First-principles data

monoclinic Hf2TiSe4Te2 (C2/m), 2D slab, number of layers: 1 | rVV10 | D(E) averaged from about 0.2 eV below to about 0.2 eV above E_F 0.296 states/eV per atom
tetragonal MnCo3 (I4/mmm), (1 0 0) surface plane, 8.6 Å thick layer | HSE06 hybrid DFT (remark: doubtful) | work function 3.96 eV
hexagonal TiPd2In (P6_3/mmc), (11-20) surface plane, 8.7 Å thick layer | HSE06 hybrid DFT | calculated band gap E_g 0.00 eV
tetragonal germanium diselenide (I-42d), Mn_Ge, on 1 of 16 sublattice sites | DD-PBE0 | calculated largest gap near E_F 0.846 eV | calculated E_LUMO − E_HOMO 0.673 eV | total spin magnetic moment of the cell 3 μ_B | maximum site-projected spin moment 3.609 μ_B; vs measured: undoped GeSe2 (amorphous): optical gap 2.18 eV (298 K, Tauc gap)